{"formula": "Ga4Al4AsPSb6", "sg": "Cm", "xc": "MS1", "remark": "doubtful: it includes the strain energy of another functional's geometry", "E_mix (ref. Ga2Al2AsSb3 and Ga2Al2PSb3, both P3m1) [meV atom⁻¹]": -0.476}